Calculated properties

formula	symmetry	system	method	remark	result
TiOsSi	Ima2	relaxed using the r2SCAN functional, c the shortest axis and b the longest	r²SCAN	-	Sharvin conductance per unit area through the (001) plane 0.140 ×10¹⁵ S/m²; Sharvin conductance per unit area through the (100) plane 0.272 ×10¹⁵ S/m²; Sharvin conductance per unit area through the (010) plane 0.125 ×10¹⁵ S/m²; Sharvin conductance per unit area through the (110) plane 0.254 ×10¹⁵ S/m²; Sharvin conductance per unit area through the (101) plane 0.219 ×10¹⁵ S/m²; Sharvin conductance per unit area through the (011) plane 0.146 ×10¹⁵ S/m²
CHCHC(O)CHCCHC adsorbed on Ni(111)	-	-	RPBE//rev-vdW-DF2	the same calculation in rev-vdW-DF2 missed its lab check	formation energy relative to CH₄(g), H₂O(g) and H₂(g) 11.43 eV